Computed values

According to HSE06, C hopping along CH2(for O)-Si⁴⁺-CH2(for O) at a Si(110)/SiO2 interface, model D (around 29: Si-O-Si 158° and 144°) has a site energy difference (final site minus initial site) of -0.220 eV and a migration energy of 3.60 eV.

According to r2SCAN (VASP, on a learned potential's structure), P migration along Si³⁺–O–Si³⁺ at the Si(111)/SiO$_2$ interface (model A, across site 36, Si–O–Si angle 152°) has a site energy difference (final site minus initial site) of -0.132 eV and a migration energy of 1.37 eV.

At the r2SCAN (VASP, on a learned potential's structure) level, C migration along the NH–Si⁴⁺–O path (NH replacing O) at the Si(001)/SiO$_2$ interface under +4.0% strain (model A, around site 4, Si–O–Si angles of 126° and 162°) shows a site energy difference (final site minus initial site) of 2.10 eV and a migration energy of 3.40 eV.

According to PET-MAD (a learned potential), O hopping along Si⁰-Si²⁺-O at a rough Si(001)/SiO2 interface (entry 20: Si-Si 2.34 Å, Si-O-Si 140°) with charge +1 has a site energy difference (final site minus initial site) of 5.59 eV and a migration energy of 5.85 eV.

At the PET-MAD (a learned potential) level, C hopping along O-Si³⁺-O in amorphous SiO2 with an oxygen vacancy (around 1: Si-O-Si 115° and 127°) at +0.2% strain shows a site energy difference (final site minus initial site) of 0.408 eV and a migration energy of 0.659 eV.

At the PET-MAD (a learned potential) level, Ge moving between two O atoms bonded to the same Si⁴⁺ at the Si(001)/SiO$_2$ interface (model A, around site 32, with Si–O–Si angles of 167° and 165°) shows a site energy difference (final site minus initial site) of 0.0532 eV and a migration energy of 0.479 eV.

According to PET-MAD (a learned potential), Si hopping along Si⁰-Si²⁺-O at a Si(001)/SiO2 interface, model B (entry 46: Si-Si 2.34 Å, Si-O-Si 150°) at +1.4% strain has a site energy difference (final site minus initial site) of -0.858 eV and a migration energy of 0.0190 eV.

At the PET-MAD (a learned potential) level, nitrogen migrating across the O–Si(IV)–O unit around site 13 (120° and 151° Si–O–Si bridges) in SiO$_2$ glass with a single oxygen vacancy shows a site energy difference (final site minus initial site) of -0.707 eV and a migration energy of 1.49 eV.